First-principles data

An oxygen divacancy (VO–VO) in α-alumina (spin-polarized, total moment 0 μB at charge state 0 and 1 μB at charge state -1) was studied in HSE06 hybrid DFT, where its mass-weighted structural difference ΔQ = (Σ mi ΔR_i²)^½ between charge states 0 and -1 equals 2.44 amu^½ Å and its largest atomic displacement between the 0 and -1 charge states equals 0.28 Å.

Within HSE06 hybrid DFT, a C self-interstitial next to a Sc atom occupying a Si lattice site (C_i–Sc_Si) in 4H-silicon carbide (Si_k site, net magnetic moment 0 μB when the charge is +3 and 1 μB when it is +2) (remark: the same atoms are lower as another defect; one charge is never the lowest (negative U); an unsure charge correction) is found to have a mass-weighted structural difference ΔQ = (Σ mi ΔR_i²)^½ between charge states +3 and +2 of 0.89 amu^½ Å and a largest atomic displacement between the +3 and +2 charge states of 0.08 Å.

Within r2SCAN meta-GGA, a Zr atom occupying a Hf lattice site next to a La atom occupying a Hf lattice site (ZrHf–LaHf) in baddeleyite-type hafnium oxide (spin-polarized, total moment 1 μB at charge state 0 and 0 μB at charge state -1) is found to have a mass-weighted structural difference ΔQ = (Σ mi ΔR_i²)^½ between charge states 0 and -1 of 3.20 amu^½ Å and a largest atomic displacement between the 0 and -1 charge states of 0.19 Å.

A Rh atom occupying a Ga lattice site (RhGa) in gallium arsenide (spin-polarized, total moment 0 μB at charge state +2 and 1 μB at charge state +1) was studied in HSE06 hybrid DFT (remark: one charge would lose its carrier to a band), where its mass-weighted structural difference ΔQ = (Σ mi ΔR_i²)^½ between charge states +2 and +1 equals 2.71 amu^½ Å and its largest atomic displacement between the +2 and +1 charge states equals 0.13 Å.

A vacant Al site next to a S atom occupying a N lattice site (VAl–SN) in aluminum nitride (spin-polarized, total moment 3 μB at charge state +1 and 2 μB at charge state 0) was studied in HISS (remark: the spin is unsure), where its mass-weighted structural difference ΔQ = (Σ mi ΔR_i²)^½ between charge states +1 and 0 equals 1.18 amu^½ Å and its largest atomic displacement between the +1 and 0 charge states equals 0.11 Å.

Within HISS, Rh on Ti's site in tetragonal SrTiO3 in I4/mcm (net spin 2 μB at charge +1 and 1 μB at charge 0) (remark: depends on the cell's size; may include a distortion of the host itself) is found to have a mass-weighted structural difference ΔQ = (Σ mi ΔR_i²)^½ between charge states +1 and 0 of 1.61 amu^½ Å and a largest atomic displacement between the +1 and 0 charge states of 0.10 Å.

interstitial H near the interfaces of ZrO2 on an interfacial SiO2 layer on Si(001) (a-ZrO2, 1.0 Å from interface 3 = 2nd SiO2/ZrO2 interface, bonds to 1 O (charge +1) or 2 Zr (charge -1)) was studied in HSE06 hybrid DFT (remark: one site in one model; one charge is only metastable; the H stays a proton, with its electrons on the stack's own atoms; not converged with the cell's size; its depth differs with its charge; this method missed its lab check; includes rebonding), where its mass-weighted atomic displacement on charge capture or emission, ΔQ (0/-1) equals 8.7 amu^½ Å.

H at an interstitial site next to a S atom occupying a N lattice site (H_i–S_N) in gallium nitride (N↑ − N↓ equivalent to 1 μB at q = +1 and 0 μB at q = 0, higher-lying local minimum at q = +1) was studied in DD-r²SCAN (remark: one charge is never the lowest (negative U); the pair isn't bound at some charges), where its mass-weighted structural difference ΔQ = (Σ mi ΔR_i²)^½ between charge states +1 and 0 equals 1.90 amu^½ Å and its largest atomic displacement between the +1 and 0 charge states equals 0.23 Å.

A Ta atom occupying a Ga lattice site (TaGa) in beta-gallium oxide (6-fold O-coordinated Ga site, mean distance 2.00 Å, total magnetic moment 0 μB for q = +2 and 1 μB for q = +1) was studied in HSE06 hybrid DFT, where its mass-weighted structural difference ΔQ = (Σ mi ΔR_i²)^½ between charge states +2 and +1 equals 1.83 amu^½ Å and its largest atomic displacement between the +2 and +1 charge states equals 0.14 Å.

F on O's site next to Hf on Si's site in α-quartz SiO2 in P3221 (net spin 1 μB at charge 0 and 0 μB at charge -1, in a metastable form at charge -1) was studied in r2SCAN meta-GGA (remark: it has rearranged away from the named sites; one charge is never the lowest (negative U)), where its mass-weighted structural difference ΔQ = (Σ mi ΔR_i²)^½ between charge states 0 and -1 equals 4.34 amu^½ Å and its largest atomic displacement between the 0 and -1 charge states equals 0.63 Å.

Within DD-r²SCAN, a Si self-interstitial next to substitutional B (Si_i–B_Si) in silicon (spin-polarized, total moment 1 μB at charge state 0 and 0 μB at charge state -1) (remark: one charge is never the lowest (negative U)) is found to have a mass-weighted structural difference ΔQ = (Σ mi ΔR_i²)^½ between charge states 0 and -1 of 2.10 amu^½ Å and a largest atomic displacement between the 0 and -1 charge states of 0.25 Å.

A Nb atom occupying a Zr lattice site (NbZr) in baddeleyite (zirconia) (spin-polarized, total moment 1 μB at charge state 0 and 2 μB at charge state -1) was studied in DD-r²SCAN, where its mass-weighted structural difference ΔQ = (Σ mi ΔR_i²)^½ between charge states 0 and -1 equals 1.38 amu^½ Å and its largest atomic displacement between the 0 and -1 charge states equals 0.13 Å.

Within HISS, substitutional N (NC) in cubic diamond (carbon) (spin-polarized, total moment 0 μB at charge state +1 and 1 μB at charge state 0) is found to have a mass-weighted structural difference ΔQ = (Σ mi ΔR_i²)^½ between charge states +1 and 0 of 1.49 amu^½ Å and a largest atomic displacement between the +1 and 0 charge states of 0.26 Å.

Within r2SCAN meta-GGA, H at an interstitial site next to a vacant O site (H_i–Va_O) in ordered Hf0.5Zr0.5O2 in Pc, #7 (on the O sublattice with 2 Hf and 1 Zr neighbours, average bond length 2.11 Å, total magnetization 1 μB for q = +2 and 0 μB for q = +1, in a metastable structure at q = +1) (remark: one charge is never the lowest (negative U); the pair isn't bound at some charges) is found to have a mass-weighted structural difference ΔQ = (Σ mi ΔR_i²)^½ between charge states +2 and +1 of 2.74 amu^½ Å and a largest atomic displacement between the +2 and +1 charge states of 0.13 Å.

B on N's site in h-BN in P63/mmc (net spin 1 μB at charge -1 and 0 μB at charge -2) was studied in HSE06 hybrid DFT, where its mass-weighted structural difference ΔQ = (Σ mi ΔR_i²)^½ between charge states -1 and -2 equals 2.88 amu^½ Å and its largest atomic displacement between the -1 and -2 charge states equals 0.62 Å.

Within DD-r²SCAN, a vacant In site next to a Sn atom occupying an In lattice site (VIn–SnIn) in bixbyite indium oxide (at In sites with 6 O neighbors (average 2.18 Å) and 6 O neighbors (average 2.19 Å), spin moment 1 μB in the -1 charge state and 0 μB in the -2 charge state, with the -2 charge state in a metastable structure) (remark: one charge is never the lowest (negative U)) is found to have a mass-weighted structural difference ΔQ = (Σ mi ΔR_i²)^½ between charge states -1 and -2 of 2.67 amu^½ Å and a largest atomic displacement between the -1 and -2 charge states of 0.12 Å.